| Crystal | Symmetry | Case | Functional | Remark | Result |
|---|---|---|---|---|---|
| the reaction Ru(EtCp)(dmpd)* + O* → Ru(CH3C(CH)CHC(CH2)CH3)(EtCp)* + OH* on Ru(0001) precovered with 5.0 O per nm² | - | 1.59 nm² cell, dmpd: 2,4-dimethylpentadienyl | harmonic transition-state theory on r²SCAN+rVV10//rev-vdW-DF2 | the same calculation in rev-vdW-DF2 missed its lab check on clean surfaces' barriers; may be too fast, as any rise to the separated fragments isn't counted | log10 of the forward reaction rate per site in s⁻¹ at unit coverages and 200 °C 0.8; log10 of the forward reaction rate per site in s⁻¹ at unit coverages and 300 °C 2.9; log10 of the forward reaction rate per site in s⁻¹ at unit coverages and 400 °C 4.5 |
| 4H-SiC | P63mc | P on Si's site next to interstitial F, in its lowest form at each charge | r²SCAN | the pair may not be bound; not checked against measurements | relaxation volume (charge state +2, electron reservoir at the VBM) 8.0 Å^3; defect relaxation volume in charge state +2 at EF = E_CBM 8.7 Å^3; gradient of formation energy against tensile biaxial strain, (001) plane, charge +2, p-type limit (EF at VBM) -73 meV/%; strain derivative of the defect formation energy for uniaxial stress along [100] (tensile strain positive), charge state +2, EF at the VBM, minimum over defect orientations -30 meV/%; formation energy change per unit tensile strain under [100] uniaxial stress, highest value over orientations, q = +2, EF at the valence band maximum -28 meV/% |
| low-density a-InGaZnO4 (4.75 g/cm³) with interstitial F | - | site of a twofold-coordinated fluoride anion at charge -1, F–Zn and F–In distances of 2.02 and 2.17 Å respectively, Fermi energy at the conduction band edge, with respect to ½F2 | HSE06 (relaxed in HSE06) | a learned potential made the glass; not checked against measurements; one site in one model | ΔEf (charge -1) -3.65 eV |
| (2×1)-reconstructed Ge(100) surface with each dimer atom capped by a single H | - | etch step (*Ge)2(*GeH)GeH + HF(g) → (*Ge)2GeHF + *GeH2 (HF breaking the Ge-Ge dimer bond), cell area 1.28 nm² | transition-state theory on rev-vdW-DF2//r²SCAN+rVV10 | r2SCAN+rVV10 missed its lab check on barriers | base-10 logarithm of the reaction rate in s⁻¹ per unoccupied site, starting from the gaseous reactant at 1 Torr and 25 °C -14.4; base-10 logarithm of the reaction rate in s⁻¹ per unoccupied site, starting from the gaseous reactant at 1 Torr and 250 °C -6.7; base-10 logarithm of the reaction rate in s⁻¹ per unoccupied site, starting from the gaseous reactant at 1 Torr and 600 °C -2.5; log10(k/s⁻¹) for barrier crossing from the adsorbed state at 25 °C -7.8 |
| the gas-phase reaction Al(acac)(CH3)2 → Al(CH3C(O)CHC(CH2)O)(CH3) + CH4 | - | acac: acetylacetonate | PBE0-D3(BJ) | the same calculation in ωB97M-V missed its lab check on main-group barriers | transition-state enthalpy relative to reactants at 298 K, one step 211.1 kJ/mol; single-step activation entropy at 298 K and 1 bar -23 J/(mol K) |
| amorphous Ga-Zn oxide (Ga:Zn = 5:1) | - | O atom (bonded to 3 Ga; 2.61 Å from the defect) at an O vacancy holding one H (charge -1; as H on metal; the missing O was bonded to 2 Ga and 1 Zn; nearest metals Ga at 1.2 Å, Ga at 1.8 Å, Zn at 2.5 Å, Ga at 3.3 Å and Ga at 3.3 Å) | r²SCAN | such values missed their lab check; a learned potential made the glass; metals trap two of the electrons, and in HSE06 such forms are almost never as stable as charge +1 | C_Q(¹⁷O) 5.12 MHz; quadrupolar asymmetry 0.52 |
| (2×1)-reconstructed Si(100) surface with each dimer capped by one OH and one H and all OH on the same side of the row | - | band of the Si-O stretch of OH bonded to Si (4 modes per cell), 1.2 nm² surface cell | r²SCAN+rVV10 | - | mean bond distance of the stretching bonds 1.667 Å; Cartesian spring constant between the bonded atoms along the internuclear axis 23.5 eV/Å² |
| monoclinic HfZrO4 (HZO) | Pc | Si(Hf)-C(O) complex, ordered phase of the alloy, minimum-energy defect configuration at each q | r²SCAN | not checked against measurements | relaxation volume (charge state +2, electron reservoir at the VBM) -2.0 Å^3; defect relaxation volume in charge state +2 at EF = E_CBM 2.2 Å^3; gradient of formation energy against tensile biaxial strain, (001) plane, charge +2, p-type limit (EF at VBM) 131 meV/%; first derivative of the defect formation energy with respect to tensile strain, [100] uniaxial stress, q = +2, Fermi level pinned at the top of the valence band -12 meV/% |